DFT results

Within ωB97M-V//ωB97X-D3(BJ), gaseous W(CO)(NO) (name: carbonyl(nitrosyl)tungsten) (remark: spin-contaminated) is found to have a proportion of W 6s character in the extra electron's orbital in the optimised anion structure of 48 %, a proportion of W 5d character in the extra electron's orbital in the optimised anion structure of 48 % and a √⟨r²⟩ of the excess-electron orbital at the anion's equilibrium structure of 1.7 Å.

gaseous W(CO)(PH3) (name: carbonyl(phosphine)tungsten) was studied in ωB97M-V//ωB97X-D3(BJ) (remark: spin-contaminated), where its proportion of W 6s character in the extra electron's orbital in the optimised anion structure equals 55 %, its proportion of W 5d character in the extra electron's orbital in the optimised anion structure equals 14 %, its excess-electron orbital weight outside the occupied free-atom shells (relaxed anion) equals 21 % and its √⟨r²⟩ of the excess-electron orbital at the anion's equilibrium structure equals 2.3 Å.

Within ωB97M-V//ωB97X-D3(BJ), gaseous WH (name: tungsten monohydride) is found to have a proportion of W 6s character in the extra electron's orbital in the optimised anion structure of 64 %, a proportion of H 1s character in the extra electron's orbital in the optimised anion structure of 8 %, a proportion of W 5d character in the extra electron's orbital in the optimised anion structure of 6 %, an excess-electron orbital weight outside the occupied free-atom shells (relaxed anion) of 21 % and a √⟨r²⟩ of the excess-electron orbital at the anion's equilibrium structure of 2.6 Å.

Within ωB97M-V//ωB97X-D3(BJ), gaseous W(CO)2(PH3) (name: dicarbonyl(phosphine)tungsten) is found to have a proportion of W 6s character in the extra electron's orbital in the optimised anion structure of 48 %, a proportion of W 5d character in the extra electron's orbital in the optimised anion structure of 11 %, a proportion of C 2s character in the extra electron's orbital in the optimised anion structure of 6 %, a proportion of C 2p character in the extra electron's orbital in the optimised anion structure of 4 %, an excess-electron orbital weight outside the occupied free-atom shells (relaxed anion) of 24 % and a √⟨r²⟩ of the excess-electron orbital at the anion's equilibrium structure of 2.2 Å.

gaseous WMe (name: methyltungsten) was studied in ωB97M-V//ωB97X-D3(BJ), where its proportion of W 6s character in the extra electron's orbital in the optimised anion structure equals 71 %, its proportion of W 5d character in the extra electron's orbital in the optimised anion structure equals 8 %, its excess-electron orbital weight outside the occupied free-atom shells (relaxed anion) equals 17 % and its √⟨r²⟩ of the excess-electron orbital at the anion's equilibrium structure equals 2.6 Å.

Within ωB97M-V//ωB97X-D3(BJ), gaseous WFCl (name: chlorofluorotungsten) (remark: a ground state's spin is unsure) is found to have a proportion of W 6s character in the extra electron's orbital in the optimised anion structure of 66 %, a proportion of W 5d character in the extra electron's orbital in the optimised anion structure of 31 % and a √⟨r²⟩ of the excess-electron orbital at the anion's equilibrium structure of 2.0 Å.